Calculated properties

Li2WO4 (P21/c) was studied in r2SCAN, where its formation energy equals -2.4 eV per atom. Experimentally, Li2WO4 (hexagonal, R-3) has a formation enthalpy of -1603.7 kJ/mol (298 K). Within r2SCAN+rVV10, PdPtGe2Se2 (P21) is found to have a static dielectric constant of 32.